Simulation summary

## orthorhombic PbCsBr3, -0.8% uniaxial strain along [010]
DD-r2SCANH results
calculated band gap: 4.82 eV

## BaScTe2F in P4/mmm
r2SCAN0+SOC results
calculated band gap: 1.72 eV

## Sr5SSe4 in I4/mmm, at 4 GPa
HSE06 hybrid DFT results
calculated band gap: 2.95 eV

## AuZrGe2 in P4/nmm, #129
rev-vdW-DF2 results
calculated band gap: 0.00 eV

## CdMgS2 in P-4m2, #115
HSE06 hybrid DFT results
calculated band gap: 3.18 eV

## Pt2NbTa in C2/m, #12
GGA-PBEsol results
calculated band gap: 0.00 eV

## CaAgZnAl2 in Imm2
BLYP results
calculated band gap: 0.00 eV

## Al2PSb in Cm
evGW0@r2SCAN results
calculated band gap: 1.67 eV

## WSeTe in Pm
HSE06+D3(BJ) results
calculated band gap: 1.21 eV

## CaS in R3m
GW (G₀W₀@r2SCAN) results
calculated band gap: 4.54 eV
measured: CaS (Fm-3m): band gap = 4.41 eV

## Zn2MgS3 in I-4m2, #119, at 3 GPa
B1WC results
calculated band gap: 3.66 eV

## La3AsS2 in Immm, #71
HSEsol results
calculated band gap: 0.00 eV